## ZnTe (space group F-43m), Si on Zn's site, neutral, Si relaxed off the site, like an interstitial beside a vacancy
DFT (r2SCAN) results
Si–Te distance for the 3 nearest Te atoms among the neighbors of Si and of its initial site: 2.68 Å
Si–Te stretching force constant for the 3 nearest Te atoms among the neighbors of Si and of its initial site: 3.8 eV/Å²
Si–Zn distance for the 3 nearest Zn atoms among the neighbors of Si and of its initial site: 3.11 Å
Si–Zn stretching force constant for the 3 nearest Zn atoms among the neighbors of Si and of its initial site: 0.6 eV/Å²
silicon–tellurium separation for the 4th closest Te in the combined coordination environment of Si and its unrelaxed site: 4.25 Å
stretching constant k(Si–Te) for the 4th nearest Te among atoms neighboring Si or its starting site: 0.1 eV/Å²

## rutile SnO2 (space group P42/mnm), Ga on Sn's site next to Sb on Sn's site, charge +1, spin 1/2, about Cs symmetry, nucleus: Sn with 6 O at 2.03 to 2.21 Å, 2.21 Å from the atom with the most spin
DD-PBE0 on HSE06 geometries results
integrated spin magnetization in the atom's Voronoi volume: -0.006 electrons

## NbN (space group P-6m2), Ta migration by the interstitial mechanism
PBEsol on r²SCAN geometries results
remark: not checked against measurements; the whole cell distorts, so it may depend on the cell's size; a lower path may be missing
E_m along [001]: 2.77 eV
barrier to long-range 3D migration: 2.82 eV
formation energy of the highest transition state for Ta migration, referenced to bulk Ta: 14.08 eV

## AlN, gallium-zirconium pair (GaAl–ZrAl), charge +1, atom: Ga with 4 N at 1.93 to 1.97 Å, part of the defect
DFT (r2SCAN) results
Ga Bader charge q (ground state): 1.60 e

## first transition state for Ge-Sn bond cleavage by F⁻ in the GeSn cluster model GeH2(OH)-SnH3 in water, 3 further explicit waters, etchant at 1 mol/L, direct path with no adduct; at this point: Ge-F forms, Ge-O forms and Ge-Sn breaks
B3LYP-D4/C-PCM results
Ge–Sn distance to the leaving group: 3.092 Å
absolute value of the imaginary frequency: 71 cm-1
incipient Ge–F bond length: 1.815 Å
angle of the bond being formed to the leaving-group bond: 82 degrees

## hexagonal La2O3, hafnium-vacancy pair (HfLa–VLa), charge state -1, total spin 1/2, approximate point group C1
DD-PBE0 on HSE06 geometries results
remark: this charge is never the stable one; not fully relaxed
sum of Hf atomic spin populations: -0.01 electrons
sum of La atomic spin populations: -0.01 electrons
sum of O atomic spin populations: 1.02 electrons

## amorphous SiO2/amorphous InGaZnO4 heterostructure, O atom (bonded to 1 H at 1.00 Å, 1 Ga at 1.86 Å and 2 Zn at 2.13 to 2.28 Å; bonded to the added H; 6.8 Å into the amorphous InGaZnO4 from the interface) at W on Ga's site with added H (charge +4; 6.8 Å into the amorphous InGaZnO4 from the interface) in a stack
PBEsol ΔSCF on HSE06 geometries results
remark: atoms' shifts narrowly missed their lab check; one small model of the interface; includes a wider rearrangement of the stack; an unsure alignment
O 1s XPS peak shift toward higher binding energy from the average position inside the amorphous InGaZnO4 before the defect is introduced: 2.40 eV
initial-state contribution to the O 1s core-level shift relative to the mean line position inside defect-free amorphous InGaZnO4: 1.83 eV
final-state relaxation component of the oxygen 1s photoemission shift from the average line inside the amorphous InGaZnO4 before the defect is introduced: 0.57 eV

## HfSSe-on-GaSe bilayer, AbbA BaC stacked, with the HfSSe layer ordered S-Hf-Se upward, stacking notation starts at the bottom, capitals mark anions, common in-plane lattice imposed on the layers
DFT (LDA) results
remark: not checked against measurements
vdW gap d_vdW (atomic plane to atomic plane): 3.050 Å
out-of-plane potential difference (top minus bottom, in vacuum): -114.6 mV
rigid-layer shear mode frequency: 10.7 cm-1
rigid-layer LBM frequency: 26.8 cm-1

## amorphous SiO2 film with TiN(001) top and bottom electrodes and 1.7 × 10¹⁴ cm⁻² of extra oxygen, Ti atom (bonded to 1 O at 1.84 Å and 5 N at 2.10 to 2.22 Å; bonded to the added O; in the electrode's outer plane) at interstitial O (1.8 Å into the amorphous SiO2 from the electrode's outer plane) in a stack
r²SCAN ΔSCF results
remark: atoms' shifts narrowly missed their lab check; one small model of the interface
Ti 2p3/2 CEBE (zero at E_F, scale calibrated to one measured line): 455.89 eV
E_B(Ti 2p) − mean E_B(Ti 2p, defect-free electrode interior): 0.80 eV

## clean Pt(111) surface, surface Pt atom (bonded to H and 9 Pt; 0.2 Å above the adsorbate-free surface's top heavy atom) beside reacted HBr (split into Br (on Pt) and H (on Pt)), 0.94 nm⁻² coverage
r²SCAN on r²SCAN+rVV10 geometries results
remark: other products may be lower
ground-state q_Bader(Pt): -0.04 e
net Bader charge of the core-ionized platinum atom, core-hole charge included: -0.03 e

## θ-Al2O3 (space group No. 12), nitrogen-nitrogen pair (NO–NO), charge -1, spin 1/2, on the O site with 3 Al at a mean 1.79 Å and the O site with 3 Al at a mean 1.79 Å, about C2h symmetry, nucleus: O with 3 Al at 1.74 to 1.87 Å, 2.94 Å from the atom with the most spin, mean of 4 alike
hybrid DFT (HSE06) results
remark: this charge is never the stable one
¹⁷O A_iso: 0.82 MHz
anisotropic part b of the ¹⁷O hyperfine interaction (A∥ = a_iso + 2b): -0.14 MHz
quadrupolar coupling constant χ of oxygen-17: 3.91 MHz
η_Q: 0.43
integrated spin magnetization in the atom's Voronoi volume: -0.001 electrons

## thermal ALD cycle Ir(CH2CHCH2)(CO)3/purge/O3/purge/H2/purge for Ir growth on Ir(111), doses: 10 Pa for 2 s then 100 Pa for 10 s then 100 Pa for 10 s, with 5 s purges
a mean-field microkinetic model on rev-vdW-DF2 (worse than guessing on published processes) results
remark: this model missed its lab check; the model has no sink for the precursor's carbon, so any that stays limits growth; rests on which adsorbates are assumed to crowd each other; the precursor may go on decomposing, so the real window may end far lower; the film may be impure; the window has gaps
minimum ALD-window substrate temperature (50–400 °C scanned): 75 °C